At the PBEsol ΔSCF on r2SCAN+rVV10 geometries level, a surface W atom (bonded to 10 W, and to N of the adsorbate; 0.1 Å above the adsorbate-free surface's top heavy atom) beside intact adsorbed NH3 on bare W(110) (coverage 0.88 per nm²) (remark: its lab check passed, but had no case like this) shows a core-level W 4f7/2 binding energy (from the Fermi level, calibrated to one measured line) of 31.34 eV and a core-level W 4f7/2 binding-energy shift (relative to the substrate's own line) of -0.05 eV.